ωB97M-V/SMD//B3LYP-D4 with 12 explicit outer waters gives aqueous [Al(NH2OH)(OH)(H2O)4]²⁺ (octahedral, singlet, ligand bound by 1 O on N, protonated at amine N; ligand, in any protonation state: hydroxylamine) a net IAO charge on the outer-sphere waters of 0.55 e.
DD-RSH-CAM predicts that Ta substituting for Ga (Ta_Ga) in alpha-Ga2O3 (remark: spin-orbit coupling matters here, and is left out; less sure for a partly filled d or f shell; the host's gap may be too wide) has an ε(+2/+1) − Ev of 5.35 eV and an Ec − ε(+2/+1) of 0.56 eV.
ωB97M(2) with measured sublimation enthalpies gives the reaction Rh(C2H4)2(acac)(g) + 43/2 O3(g) → Rh(s) + 7 CO2(g) + 2 CO(g) + 43/2 O2(g) + 15/2 H2O(g) (acac: acetylacetonate) (remark: the same calculation in ωB97M-V missed its lab check) a heat of reaction at 298 K (ΔH) of -85.79 eV.
a collision-limit estimate on ωB97M(2)//PBE0-D3(BJ) gives the gas-phase reaction Ga(GeH3)Cl2 → GaCl2 + GeH3 (remark: not checked against measurements) a maximum possible log10 k∞ at 200 °C, k∞ in s⁻¹ of -13.3, a maximum possible log10 k∞ at 300 °C, k∞ in s⁻¹ of -7.9 and a maximum possible log10 k∞ at 400 °C, k∞ in s⁻¹ of -4.1.
r2SCAN on r2SCAN+rVV10 geometries predicts that an S atom (in F4S, which has no bond to the surface; bonded to 4 F) of reacted SF6 (split into F4S (with no bond to the surface) and 2 × F (on Ti)) on TiN(111), with a full layer of O in the places of the next N, and H on one O in three (coverage 1.08 per nm²) (remark: an idealized termination; other products may be lower; a charge-transfer final state, so the main line may lie higher) has a QTAIM charge of S in the presence of the core hole, including the hole's charge of 1.86 e and a Bader electrons gained by the adsorbate upon core-hole creation (overestimates the charge transfer) of 1.01.
r2SCAN+rVV10//rev-vdW-DF2 gives the reaction Ta((CH3)3CN)(NH)* → Ta((CH3)3CN)* + NH* on N-terminated ε-TaN(10-11) (remark: this method puts whole depositions too far uphill) an energy of reaction with all species adsorbed separately of 0.22 eV.
r2SCAN+rVV10 predicts that a periodic (101) heterostructure of rutile-structured TiO2 and HfO2 (sublayers of 2 and 1 cation planes, respectively, stress-free P21/c structure) (remark: not checked against measurements; the rutile cell can't hold a distortion that may lower it) has an effective co-ordination number of hafnium of 6, a maximum displacement d_max of Hf from its ideal site of 0.00 angstrom and a maximum displacement d_max of O from its ideal site of 0.14 angstrom.
ωB97M(2)//PBE0-D3(BJ) gives the gas-phase reaction AlH3(NEtMe2) → AlH2(NEtMe2) + H (remark: not checked against measurements) a BDE_298 of 372.6 kJ/mol.
r2SCAN+rVV10 predicts that tris(N,N'-diisopropylformamidinato)yttrium adsorbed on α-cristobalite SiO2(101) with 4.9 single silanols per nm² (molecular adsorbate, areal density 0.61 nm⁻²) has a surface deformation energy of 0.21 eV, a molecular deformation energy on adsorption of 0.35 eV, an interaction energy (E_int) of the distorted fragments, adsorbate and surface of -1.72 eV and a non-local dispersion part of the adsorption energy of -0.85 eV.
RPBE on rescaled PBEsol geometries predicts that the (1 1 -1) surface of MoSi2 (C11b structure, unreconstructed, vicinal to (110), second lowest-energy edge termination in PBEsol at midway chemical potentials, whose least coordinated atom is Si with 5 neighbours, stoichiometric) (remark: not checked against measurements) has a work function of 4.32 eV.
ωB97M-V//ωB97X-D3(BJ) gives the gas-phase dissociation TaCl2(NMe2) → TaCl2 + NMe2 (remark: not checked against measurements; a ground state's spin is unsure; spin-contaminated) a D_0 of 4.10 eV.
B2GP-PLYP-D3(BJ)//ωB97X-D3(BJ) predicts that the gas-phase dissociation Mo(CO)2(PMe3) → Mo(CO)(PMe3) + CO (remark: not checked against measurements; spin-contaminated) has a D_0 of 2.93 eV.
PBE0-D3(BJ) on r2SCAN+rVV10 geometries gives the reaction Si-H + HF → Si-F + H2 of one molecule with one Si-H bond in SiN:H (amorphous, H content 20 at.%, model Si44N62H26) (for one representative 1.47 Å bond, attacked Si with Si–H 1.47 Å and Si–N 1.72, 1.75 and 1.85 Å, leaving H bonded to 1 Si) (remark: barely checked against measurements; the glass is a bond-switching model; probably about 0.2 eV too low, to judge by coupled cluster on molecules) a barrier height ΔE‡ relative to the infinitely separated molecule and glass of 1.42 eV.
r²SCAN predicts that an O atom (bonded to 2 In and 1 Ga; 3.14 Å from the defect) at an O vacancy holding one H (charge -1; as H on metal; the missing O was bonded to 1 In, 1 Ga and 1 Zn; nearest metals In at 2.0 Å, Zn at 2.0 Å, Ga at 2.0 Å, Ga at 3.0 Å and Zn at 3.7 Å) in low-density amorphous structure of InGaZnO4 at 4.75 grams per cubic centimetre (remark: not checked against measurements; a learned potential made the glass; it may ionize in a larger cell; metals trap two of the electrons, and in HSE06 such forms are almost never as stable as charge +1; without the cell's charged background, about 0.2 eV higher per unit of positive charge; with the core hole its sign may differ) has an initial-state contribution to the O 1s binding energy shift from the average over O atoms in the defect-free film of -0.22 eV and an initial-state ΔBE(O 1s) vs. the same atom without the defect of -0.11 eV.
r2SCAN+rVV10 gives adsorbed Br atom on the bare (110) surface of molybdenum (coverage of 0.89 × 10¹⁴ cm⁻²) a shortest Br_ads–Mo_surf bond distance of 2.65 angstrom.
rev-vdW-DF2//r2SCAN+rVV10 predicts that bis(ethylcyclopentadienyl)ruthenium adsorbed on a full inhibitor layer of trimethoxy(propyl)silane (bound by Si(nPr)(OMe)3 → SiC5H13O2* + CH2O* + ½ H2; 2.0 per nm²), less one molecule per cell, on pristine W(110) (1.48 nm² supercell) (remark: not checked against measurements; the reference layer relaxed to a lower form) has a molecular E_ads, negative for exothermic adsorption of -1.54 eV.
r2SCAN-D4//ωB97X-D3(BJ) predicts that the gas-phase dissociation SiH(NH2)2 → Si(NH2)2 + H (remark: not checked against measurements) has a D_0 of 1.90 eV.
rev-vdW-DF2 gives the band of the Si-H stretch of SiH3 bonded to Ge (2 modes per cell) at the reacting site after the step SiH4(g) → SiH3* + H* (at two bonded surface atoms (bare Ge and bare Ge)) on Si(110) covered with hydrogen except at the reacting site (cell area 1.3 nm²) (remark: the product may have lower forms) an ω_harm (intensity-weighted mean) of 2137 cm^-1.
PBEsol ΔSCF on r2SCAN+rVV10 geometries predicts that a surface N atom (bonded to 2 H, and to O of the adsorbate; donating an H bond to N; 0.5 Å above the adsorbate-free surface's top heavy atom) beside reacted atomic O (turned into H2NO (with NH2 from the slab, on Si)) on NH2- and NH-covered beta-phase Si3N4(10-10) (4.5 and 4.5 per nm², respectively) (coverage 0.76 × 10¹⁴ cm⁻²) (remark: its lab check passed, but had no case like this; other products may be lower; less sure, as electrons probably drifted into a level that the hole pulls down) has a N 1s core-electron binding energy (CEBE) from the adsorbate-free substrate's vacuum level on a scale anchored to one measured line of 404.71 eV and a ΔBE(N 1s) vs. the substrate peak of 3.24 eV.
optB88-vdW on rev-vdW-DF2 geometries gives an ordered monolayer of the alcohol C18H38O (R-OH → RO* + H*, R = octadecyl, H* on a surface anion) on (001) face of bare monoclinic HfO2 (packing density 2.53 molecules/nm², 2 per supercell) (remark: not checked against measurements) a reaction energy per molecule relative to the uncoated surface and gas-phase molecules (negative = favorable) of -4.24 eV.
HSE06 on r2SCAN geometries predicts that an H atom (neighbours Zn at 1.57 Å (which has 3 O), In at 1.95 Å (4 O); nearest O at 2.34 and 2.54 Å) at an O vacancy holding one H (charge 0; as H on metal; the missing O was bonded to 2 In and 2 Zn; nearest metals In at 1.9 Å, In at 2.2 Å, Zn at 2.3 Å, Zn at 2.5 Å and In at 3.5 Å) in non-crystalline In–Ga–Zn oxide with [In]:[Ga]:[Zn] = 1:1:4 (remark: not checked against measurements; a learned potential made the glass; it may ionize in a larger cell; this form is never the stable one in HSE06) has a ¹H a_iso of 5 MHz, an A_min(¹H) (hyperfine principal value of smallest magnitude) of 3.5 MHz, a middle eigenvalue of the ¹H hyperfine matrix (ordered by magnitude) of 4.2 MHz and a largest-magnitude principal value of the ¹H hyperfine tensor of 7.4 MHz.
rev-vdW-DF2 gives one W-for-Si substitution 4.1 Å deep in NbSi2(10-12) with Si termination a height of the tungsten atom over the uppermost atoms of the pristine surface of -3.96 angstrom, a W displacement from the ideal lattice site of 0.23 angstrom, a closest tungsten–silicon contact distance of 2.61 angstrom, a closest tungsten–niobium contact distance of 2.62 angstrom, a QTAIM charge of W of -0.06 e and a maximum host-atom displacement of 0.21 angstrom.
r2SCAN + T-matrix and Boltzmann transport gives P substituting for Al (P_Al) in alpha-Al2O3 (neutral point defects, number density 1·10²⁰ cm⁻³) (remark: this method missed its lab check) a mode-averaged phonon scattering rate at 2 THz due solely to defect-induced mass disorder of 0.0016 ns⁻¹, a mode-averaged phonon scattering rate at 3 THz due solely to defect-induced mass disorder of 0.0088 ns⁻¹, a mode-averaged phonon scattering rate at 4 THz due solely to defect-induced mass disorder of 0.032 ns⁻¹, a mode-averaged phonon scattering rate at 6 THz due solely to defect-induced mass disorder of 0.28 ns⁻¹, a mode-averaged phonon scattering rate at 8 THz due solely to defect-induced mass disorder of 1.7 ns⁻¹ and a mode-averaged phonon scattering rate at 12 THz due solely to defect-induced mass disorder of 2.3 ns⁻¹.
LDA predicts that La-doped antipolar orthorhombic Pbca Hf0.5Zr0.5O2 with 6.25% La on the cation sites and 1.56% charge-compensating O vacancies on the O sites (epitaxially strained to the (111) plane of the polar phase at +1% biaxial strain, in its own lowest-energy orientation, single Hf15Zr15La2O63 SQS) (remark: not checked against measurements) has a relative energy with respect to the ferroelectric Pca2_1 film of -10.6 meV per formula unit.